Calculated properties

Ag<sub>5</sub>Nb<sub>8</sub>O<sub>24</sub> (P2/m, no. 10) was studied in r²SCAN, where its enthalpy of formation equals -2.14 eV/atom.
TlMo2O5 (C2/m) was studied in r²SCAN, where its enthalpy of formation equals -1.79 eV/atom.
Within r²SCAN+rVV10, ordered RaIn<sub>1.75</sub>Al<sub>0.25</sub>Te<sub>4</sub> (Pm, no. 6) is found to have an enthalpy of formation of -0.93 eV/atom.
Mo35C4 (I4/mmm) was studied in r²SCAN, where its enthalpy of formation equals 0.03 eV/atom.
BaIr2P2 (P3221) was studied in r²SCAN+rVV10, where its enthalpy of formation equals -0.97 eV/atom.
NaSiTe2 (P-421c) was studied in r²SCAN+rVV10, where its enthalpy of formation equals -0.46 eV/atom.
Within r²SCAN, Cu2Sb-type AlGeMn (P4/nmm, no. 129) is found to have an enthalpy of formation of -0.20 eV/atom.
BCaO<sub>3</sub>SbSr<sub>2</sub> (P6<sub>3</sub>/m, no. 176) was studied in r²SCAN, where its enthalpy of formation equals -2.57 eV/atom.
Within r²SCAN+rVV10, CdMg<sub>2</sub>Se<sub>2</sub>Te (Cmc2<sub>1</sub>, no. 36) is found to have an enthalpy of formation of -1.10 eV/atom.
Within r²SCAN, Ir<sub>4</sub>NaNb<sub>4</sub>O<sub>24</sub>Sr<sub>7</sub> (R3, no. 146) is found to have an enthalpy of formation of -2.54 eV/atom.
Within r²SCANh, Mg24OsMo7N32 (Cm) is found to have an enthalpy of formation of -0.93 eV/atom.
Ac<sub>5</sub>NaSe<sub>8</sub> (I-4, no. 82) was studied in r²SCAN+rVV10, where its enthalpy of formation equals -2.30 eV/atom.
Within r²SCAN+rVV10, ordered Cs<sub>0.5</sub>Li<sub>0.5</sub>Sn (Fd-3m, no. 227) is found to have an enthalpy of formation of -0.37 eV/atom.
Within BEEF-vdW, HfTi4Ni15 (P4/m) is found to have an enthalpy of formation of -0.46 eV/atom.
Within revTPSS, BNi (Pnma, no. 62) is found to have an enthalpy of formation of -0.29 eV/atom. In the lab, BNi (orthorhombic, Cmcm) shows a formation enthalpy of -46.4 kJ/mol, or -0.24 eV/atom (298 K).
Ca2GeO4 (Pnma) was studied in r²SCAN, where its enthalpy of formation equals -2.80 eV/atom.
Within r²SCAN, KNaSr4Ti4Ta2N12 (P4/nmm) is found to have an enthalpy of formation of -1.41 eV/atom.
BaAlSi (P4/nmm) was studied in r²SCAN, where its enthalpy of formation equals -0.39 eV/atom.
Ge<sub>2</sub>Pt (Pa-3, no. 205) was studied in r²SCAN, where its enthalpy of formation equals -0.23 eV/atom.
Within r²SCAN, LaO<sub>6</sub>SbW (P2<sub>1</sub>/c, no. 14) is found to have an enthalpy of formation of -2.50 eV/atom.
Within HSE06+D3, MgCd2ZnGe4N8 (P-4) is found to have an enthalpy of formation of -0.28 eV/atom.
Within r²SCAN+rVV10, GeNbSe (P4/nmm, no. 129) is found to have an enthalpy of formation of -0.59 eV/atom.
Within HSE, AsCaN<sub>3</sub>Zn (Cc, no. 9) is found to have an enthalpy of formation of -0.33 eV/atom.
Within r²SCAN, AgK<sub>2</sub>Sb (Cmcm, no. 63) is found to have an enthalpy of formation of -0.51 eV/atom.
chalcopyrite BeSnAs2 (I-42d) was studied in r²SCAN+rVV10, where its enthalpy of formation equals -0.26 eV/atom.
Within r²SCANh, BiCa<sub>7</sub>Ga<sub>16</sub>S<sub>16</sub>Se<sub>16</sub> (P2, no. 3) is found to have an enthalpy of formation of -1.17 eV/atom.
Within r²SCAN, Ti4C3Bi (P21/m) is found to have an enthalpy of formation of -0.77 eV/atom.
Within r²SCAN, AlMg<sub>4</sub>O<sub>48</sub>RbSi<sub>16</sub>V<sub>4</sub> (P-1, no. 2) is found to have an enthalpy of formation of -2.91 eV/atom.
O<sub>3</sub>Y<sub>2</sub> (R-3c, no. 167) was studied in HSE, where its enthalpy of formation equals -3.67 eV/atom. In experiments on O3Y2 (Ia-3), the formation enthalpy is -1906.7 kJ/mol.
AsFSe (P2<sub>1</sub>/c, no. 14) was studied in r²SCAN+rVV10, where its enthalpy of formation equals -1.01 eV/atom.
Within r²SCAN, BaO<sub>3</sub>Ru (Cmcm, no. 63) is found to have an enthalpy of formation of -1.91 eV/atom.
O<sub>3</sub>W<sub>2</sub> (R-3c, no. 167) was studied in r²SCAN+U, where its enthalpy of formation equals -1.55 eV/atom.